First-principles data

Formula	Symmetry	Functional	Remark	Formation energy from the elements [eV/atom]
InCd2N	R-3m	DFT-LDA	doubtful: it includes the strain energy of another functional's geometry	0.3